Formula	Symmetry	Functional	Lowest photon energy with direct absorption coefficient α_dir ≥ 1 μm⁻¹ [eV]	Calculated optical absorption onset relative to E_g [eV]	Lowest photon energy with direct absorption coefficient α_dir ≥ 10 μm⁻¹ [eV]	Absorption coefficient at 589 nm from direct transitions [per μm]	Theoretical maximum power conversion efficiency of a 0.5 μm thick solar cell from direct absorption [%]
C14H19BF2O3	P-1	r2SCAN+rVV10 shifted to the HSE06 gap	4.48	0.00	4.50	0.00	0.0
C32H22Cd2N6O14	P-1, No. 2	r2SCAN+rVV10 shifted to the HSE06 gap	3.97	0.59	4.56	0.00	0.6
KNa2YBr6	R3, No. 146	r2SCAN+rVV10 shifted to the HSE06 gap	5.82	0.03	5.84	0.00	0.0
C8H14AgNO5S	P-1, No. 2	r2SCAN+rVV10 shifted to the HSE06 gap	4.41	0.10	4.50	0.00	0.0
PbFe(SeO4)2	C2/m, No. 12	r2SCAN+U shifted to the HSE06 gap	3.27	0.39	4.83	0.00	2.1
BaAcBS4	P21/m, No. 11	r2SCAN shifted to the HSE06 gap	3.80	0.36	4.38	0.00	0.5
YTaO4	P21/c, No. 14	r2SCAN shifted to the HSE06 gap	5.55	0.14	5.74	0.00	0.0
C14H13NO4	Pc	r2SCAN+rVV10 shifted to the HSE06 gap	3.80	0.11	4.45	0.00	0.3
CsZnAlF6	Imma, No. 74	r2SCAN shifted to the HSE06 gap	9.03	1.47	9.56	0.00	0.0
C2H7N7O3	Fdd2, No. 43	r2SCAN+rVV10 shifted to the HSE06 gap	5.12	0.13	5.62	0.00	0.0
BiCu2VO6	P-1, No. 2	r2SCAN shifted to the HSE06 gap	3.50	0.11	3.62	0.00	1.3
MnH2Se2O8	P21/c	r2SCAN+U shifted to the HSE06 gap	4.49	0.57	5.16	0.00	0.0
C2H3CdCl2N3S	P21/c, No. 14	r2SCAN+rVV10 shifted to the HSE06 gap	4.92	0.00	4.97	0.00	0.0
Na7Y2(P3O10)(P2O7)2	P2/c	r2SCAN shifted to the HSE06 gap	7.76	1.01	8.07	0.00	0.0
Gd3NiAlS7	P63	r2SCAN shifted to the HSE06 gap	3.01	0.11	3.09	0.00	4.3
CaCoF4	I41/a, No. 88	r2SCAN+U shifted to the HSE06 gap	5.90	0.02	7.34	0.00	0.0
TeSO4	Cc	r2SCAN shifted to the HSE06 gap	4.55	0.36	4.66	0.00	0.0
BaGeO3	P-1	r2SCAN shifted to the HSE06 gap	5.52	0.28	6.41	0.00	0.0
BaCrSn2F8	P-1, No. 2	r2SCAN+U+rVV10 shifted to the HSE06 gap	3.81	0.26	4.33	0.00	0.4
BaCa2ZnF8	P-1, No. 2	r2SCAN shifted to the HSE06 gap	8.40	0.95	9.04	0.00	0.0
Li5Cr2V3O10	P-1, No. 2	r2SCAN+U shifted to the HSE06 gap	2.80	0.02	2.86	0.00	6.7
Zr4O5N2	P1, No. 1	r2SCAN shifted to the HSE06 gap	4.27	0.50	4.54	0.00	0.0
SrCaCd2F8	I-4m2, No. 119	r2SCAN shifted to the HSE06 gap	7.09	0.61	7.45	0.00	0.0
LiAg(BF4)2	P-3m1	r2SCAN shifted to the HSE06 gap	8.93	2.64	9.63	0.00	0.0